{"formula": "HfIrSn", "sg": "F-43m", "xc": "LAK", "density of states within about 0.2 eV of the Fermi energy [states/eV per atom]": 1.178, "average Fermi velocity [10⁵ m/s]": 2.897}
{"formula": "Cs2CrBr6", "sg": "Fm-3m", "case": "uniaxially strained by +3% along [110]", "xc": "r²SCAN+SOC", "density of states within about 0.2 eV of the Fermi energy [states/eV per atom]": 1.403, "largest atomic spin magnetic moment [μB]": 2.913, "largest orbital moment magnitude on any atom [μB]": 0.047}